BLYP run on tetragonal Hf₂PdSb₃ (P4̄m2) finished: E_f = -0.35 eV atom⁻¹
SevenNet-l3i5 (machine-learned potential) run on HfNbRuNi (P4mm) finished: E_f = -0.38 eV atom⁻¹
rev-vdW-DF2 run on orthorhombic CH₃Cl (Cmc2₁) (remark: doubtful: it includes the strain energy of another functional's geometry) finished: E_f = -0.29 eV atom⁻¹
SevenNet-0 (machine-learned potential) run on Hf2Ru3N5 (I4/mmm) finished: E_f = -0.37 eV atom⁻¹
r2SCAN run on rhombohedral LuOSi (R3̄m) finished: E_f = -2.35 eV atom⁻¹
PET-OMat-S (machine-learned potential) run on tetragonal CdPbSeTe (P4/mmm) finished: E_f = -0.35 eV atom⁻¹
PET-OMAD-S (machine-learned potential) run on tetragonal Pt₂TiY (P4/mmm) finished: E_f = -0.96 eV atom⁻¹
PET-OMat-S (machine-learned potential) run on hexagonal CdNi₂Y (P6₃/mmc) finished: E_f = -0.28 eV atom⁻¹
PBEsol run on tetragonal Cu₅Pt (P4/mmm) finished: E_f = -0.04 eV atom⁻¹
optPBE-vdW run on rhombohedral NTi₂Tl (R3m) finished: E_f = -0.97 eV atom⁻¹
r2SCAN+rVV10 run on O1-nickel dioxide finished: E_f = -0.93 eV atom⁻¹
LDA run on HfAlN (P4/nmm) finished: E_f = -1.29 eV atom⁻¹
AM05 run on orthorhombic CaP₂SnSr (Cmc2₁) finished: E_f = -0.85 eV atom⁻¹
r2SCAN+SOC run on orthorhombic As₃BiC₂Y₈ (Amm2) finished: E_f = -0.98 eV atom⁻¹
r2SCAN run on orthorhombic ordered Cs₁.₅Rb₀.₅PdH₂ (Amm2) finished: E_f = -0.31 eV atom⁻¹
PBEsol run on hexagonal Ni₇Ti (P6̄m2) finished: E_f = -0.20 eV atom⁻¹